{"compound": "manganochromite (MnCr2O4)", "system": "(311) face", "method": "RPBE", "adsorption energy of H by RPBE [eV]": -0.63}
{"compound": "SnGe7", "space_group": "P-43m", "method": "RPBE", "remark": "−0.28 eV and −0.45 eV on other faces", "adsorption energy of H by RPBE [eV]": -0.14}
{"compound": "(001)-oriented SrRu2Sb2 surface", "space_group": "No. 139", "system": "slab: large", "method": "RPBE", "adsorption energy of H by RPBE [eV]": 0.16, "adsorption energy of CH3 by RPBE [eV]": 1.33, "adsorption energy of H less that of CH3 by RPBE [eV]": -1.17}
{"compound": "(0001)-oriented Ni2GaSi3 surface", "space_group": "No. 160", "system": "slab: large", "method": "RPBE", "adsorption energy of H by RPBE [eV]": -0.14, "adsorption energy of CO by RPBE [eV]": -0.42, "adsorption energy of H less that of CO by RPBE [eV]": 0.28}